(10-11)-oriented rhombohedral Mo3N2 surface (R-3m, rhombohedral), 7.3-Å-thick slab by HSE06 => E_vac − EF 4.53 eV
(010)-oriented monoclinic Cu2I3 surface (Cc, monoclinic), 18.4-Å-thick slab by HSE06 => E_vac − EF 6.40 eV
LaIrSb (P-62m), (10-10) surface, 19.4 Å film by optB88-vdW => E_vac − EF 2.40 eV
(10-10)-oriented hexagonal SnIrNp surface (P-62m, hexagonal), 12.6-Å-thick slab by LDA => E_vac − EF 3.59 eV
(110)-oriented monoclinic Zn2Mg3Sr4 surface (C2/m, monoclinic), 17.0-Å-thick slab by r2SCAN => E_vac − EF 2.58 eV
Fe (R-3m), (0001) surface, 19.3 Å film by HSE06 => E_vac − EF 4.70 eV; vs measured: Fe (phase not stated): work function = 4.5 eV (value at 0 K)
(100)-oriented tetragonal Ir2Hf2Ca surface (I4/mmm, tetragonal), 8.8-Å-thick slab by optB86b-vdW => E_vac − EF 3.68 eV
MnFeSi (P-62m), (10-10) surface, 21.8 Å film by HSE06 (remark: doubtful) => E_vac − EF 4.32 eV